1. C19H15ClN4O (Cc, no. 9): r²SCAN+SOC r2SCAN gap with the coupling 2.86 eV
2. CsKCaF4 (I4mm): r²SCAN+SOC r2SCAN gap with the coupling 6.81 eV
3. CsCuZnSe2 (Cmme, no. 67): r²SCAN+SOC r2SCAN gap with the coupling 2.25 eV
4. Ag2PtBr6 (R-3, no. 148): r²SCAN+SOC r2SCAN gap with the coupling 1.19 eV